{"compound": "Nb3Si", "space_group": "Pm-3n, no. 223", "system": "on the lattice of Mo3Si", "method": "PET-OMat-S (machine-learned potential)", "aggregate compressional wave velocity VP [km/s]": 7.471, "vt (polycrystal) [km/s]": 3.735, "θD from elastic constants [K]": 508.8, "expt.": "unstrained Nb3Si (A15, Pm-3n): Debye temperature = 310 K"}
{"compound": "Co2NBr", "space_group": "P-4m2, no. 115", "method": "r²SCAN", "calculated band gap [eV]": 0.00}